Computed values

## LaPdPt2Ga2 (Cmmm)
r²SCAN results
average volume per atom: 18.3 Å³/atom

## La2AuAl (P2_1/m, monoclinic)
r²SCAN results
average volume per atom: 28.6 Å³/atom

## ZrTaO4 (I4_1md, tetragonal)
r²SCAN results
average volume per atom: 12.3 Å³/atom

## SrCaMnTiO6 (P4mm, tetragonal)
r²SCAN+U results
average volume per atom: 11.2 Å³/atom

## Fr3GaO3 (C2/m, monoclinic)
r²SCAN+rVV10 results
average volume per atom: 24.5 Å³/atom

## Ra3MnNb2O9 (P-3m1, trigonal)
r²SCAN+U results
average volume per atom: 14.6 Å³/atom

## Sr2IrNbO6 (P21/m)
r²SCAN results
average volume per atom: 12.7 Å³/atom

## Zn2NiV3O8 (C2)
r²SCAN+U results
average volume per atom: 10.5 Å³/atom

## NbPt9Al2 (P4/mmm, tetragonal)
r²SCAN results
average volume per atom: 15.1 Å³/atom

## Ca2PtAu (Fm-3m, cubic)
r²SCAN results
average volume per atom: 22.1 Å³/atom

## Ti4Ta2Si3C3 (C2/c)
r²SCAN results
average volume per atom: 13.1 Å³/atom

## Ti2MnPdSb2 (R3m, rhombohedral)
r²SCAN results
average volume per atom: 19.2 Å³/atom

## Sc2MnRh3 (P-3m1, trigonal)
r²SCAN results
average volume per atom: 15.6 Å³/atom

## Hf2Ti4In2C (Immm, orthorhombic)
r²SCAN results
average volume per atom: 17.7 Å³/atom

## Ba3ScBi3 (Cmce, orthorhombic)
r²SCAN+rVV10 results
average volume per atom: 42.1 Å³/atom

## Rb2KPuO5 (Immm, orthorhombic)
r²SCAN+U results
average volume per atom: 19.2 Å³/atom

## Ba2PdPt3In4 (P-4m2, tetragonal)
r²SCAN results
average volume per atom: 24.6 Å³/atom

## TlNbO4 (P2/c, monoclinic)
r²SCAN results
average volume per atom: 12.8 Å³/atom

## AgCu5Br12 (P-1)
r²SCAN+U+rVV10 results
average volume per atom: 25.5 Å³/atom

## LiTaCoGa (F-43m, cubic)
r²SCAN results
average volume per atom: 12.7 Å³/atom

## Pa2CrCo3P4 (P-4m2, tetragonal)
r²SCAN results
average volume per atom: 14.0 Å³/atom

## CsRb3Np2S6 (C2/m, monoclinic)
r²SCAN+rVV10 results
average volume per atom: 30.6 Å³/atom

## KUO2(NO3)3 (C2/c, monoclinic)
r²SCAN results
average volume per atom: 14.5 Å³/atom

## SnGeSe3 (P2_1/c, monoclinic)
r²SCAN+rVV10 results
average volume per atom: 27.5 Å³/atom

## La4MgPt (F-43m)
r²SCAN results
average volume per atom: 32.0 Å³/atom

## HfNiSb (P-6m2, hexagonal)
r²SCAN results
average volume per atom: 18.2 Å³/atom

## ZrCoCuSi2 (I-4m2, tetragonal)
r²SCAN results
average volume per atom: 13.8 Å³/atom

## SrLaPd2Sb2 (P-3m1)
r²SCAN+rVV10 results
average volume per atom: 26.1 Å³/atom

## BaSr4In (P4/mmm)
r²SCAN results
average volume per atom: 50.1 Å³/atom

## IrZn4 (Im-3m, cubic)
r²SCAN results
average volume per atom: 18.6 Å³/atom

## Pr4CoBr5 (C2/m, monoclinic)
r²SCAN+rVV10 results
average volume per atom: 31.6 Å³/atom

## Li8Mn2Fe2O11 (P1)
r²SCAN+U results
average volume per atom: 9.1 Å³/atom